Computed values

Calculations on a lead dopant on a gallium site (12-fold site) in LaCu4Ga6 (No. 187) (1 in 18) with optB88-vdW yield a density of electronic states g(E) within roughly 0.4 eV on either side of the Fermi level of 0.333 states/eV per atom.
Calculations on Sc substituting for Ca in Ca2Zn7Al (P-4m2) (1 in 8) with DFT-HSE06 yield a substitutional energy of 0.09 eV.
With DFT (LDA), we obtain for a neutral oxygen vacancy defect in MnO2 (No. 227) (24-atom cell) (remark: not the ground state) a cell spin magnetic moment of 24 μB and a largest local magnetic moment (spin contribution) of 3.062 μB.
Calculations on a neutral W-on-Co antisite in W2Ru3Co3 (P-6m2) (24-atom cell) with DFT-PBEsol yield a density of electronic states g(E) within roughly 0.4 eV on either side of the Fermi level of 0.904 states/eV per atom.
Calculations on neutral oxygen at an interstitial site in InSeS (No. 14) (24-atom cell) with AM05 yield a calculated maximum bandgap in the neighbourhood of the Fermi energy of 1.315 eV and a calculated E_gap (HOMO-LUMO) of 1.315 eV.
With DFT-HSE06, we obtain for Al8Si (No. 139) a calculated bandgap of 0.00 eV.
With r2SCAN+D3(BJ), we obtain for HfSbTe4 (No. 12) a formation energy of -0.49 eV/atom.
Calculations on a (10-10)-oriented slab of YPt2Ga (about 11 Å thick (on the ordered crystal's own axes), with Au for the outermost Pt) with WC yield a density of electronic states g(E) within roughly 0.2 eV on either side of the Fermi level of 0.539 states/eV per atom.
Calculations on the (110) facet of AlN (No. 136) (16.8 Å film) with PET-OMat-S (machine-learned potential) yield a surface energy γ of 2.28 J m-2.
With DFT-PBEsol, we obtain for Ge substituting for Al in Pd3Al (I4/mcm) (1 in 8) a density of electronic states g(E) within roughly 0.4 eV on either side of the Fermi level of 0.562 states/eV per atom.
With DFT-HSE06, we obtain for an arsenic dopant on an aluminum site (11-fold site) in δ-Al3Ni2 (1 in 18) (remark: doubtful: it includes the strain energy of another functional's geometry) a substitutional energy of 0.53 eV.
Calculations on Y3Zn (P4/mmm) with DFT-r2SCAN yield a length of lattice vector a of 3.578 Å and a lattice constant c of 8.829 Å.
With DFT-HSE06, we obtain for the (110) facet of HfNb2Mo8 (No. 12) (9.3 Å film) a calculated bandgap of 0.00 eV.
Calculations on Sc3Hf2NbN6 (No. 12) with DFT-PBEsol (remark: without LO-TO splitting) yield a maximum zone-center phonon frequency (no LO-TO splitting) of 599 cm^-1.
Calculations on Y2Ga2Se (R-3m) with DFT (LDA) yield a calculated bandgap of 0.00 eV.
Calculations on Y3AuZn2Al2Ga (No. 38) with DFT-r2SCAN yield a formation energy of -0.66 eV/atom.